Computed values

At the HSE06 hybrid DFT level, an O vacancy near the interface of SiO2 on Si3N4 (model 2) (a-SiO2 side, 1.3 Å from interface 1, site with 2 Si nearest neighbors) (remark: one site in one model; includes a wider rearrangement of the stack; this method missed its lab check) shows a vertical CTL (-1 → -2) referenced to the VBM of a-Si3N4 of 4.82 eV, an E_relax after vertical transition (-1 → -2) of 1.04 eV, a vertical CTL (-2 → -1) referenced to the VBM of a-Si3N4 of 2.65 eV, an E_relax after vertical transition (-2 → -1) of 1.13 eV and a ΔQ between the relaxed geometries of charge states -1 and -2 of 2.5 amu^½ Å.